Simulation summary

1. OH-terminated wz-CoO(0001), 5.7 bridge-bonded OH per nm², a model for cobalt's native oxide, reaction BuSH → SBu* + H* (by S-H scission; BuSH = butanethiol), simulation cell cross-section 1.40 nm²: r2SCAN+rVV10 (remark: an unconfirmed saddle) Bader charge of the reacting Co atom at the transition state 1.25 e, Bader charge of the reacting O atom at the transition state -1.22 e, Bader charge of the reacting S atom at the transition state -0.06 e, Bader charge of the reacting H atom at the transition state 0.03 e